| crystal | symmetry | method | opposite-spin valence band edge below the VBM [eV] | energy separation between the spin-up and spin-down conduction band minima [eV] |
|---|---|---|---|---|
| monoclinic NpLaK2Te4 | P2/m | r²SCAN+rVV10 | 0.95 | 0.24 |
| orthorhombic AlCu2F6 | Pnnm | r²SCAN+U | 1.98 | 2.26 |
| triclinic PuLi2NaCl8 | P-1 | r²SCAN+U | 0.03 | 0.90 |
| rhombohedral MoU3Cs2O12 | R-3m | r²SCAN+U | 1.51 | 0.12 |
| triclinic MgVO5P | P-1 | r²SCAN+U | 2.54 | 1.31 |
| PuBr2Cl4 | C2/m | r²SCAN+rVV10 | 0.03 | 1.22 |
| triclinic AgSr2F6 | P-1 | r2SCAN meta-GGA | 0.15 | 3.97 |
| monoclinic Mn4SrO8 | C2/m | r²SCAN+U | 1.59 | 0.63 |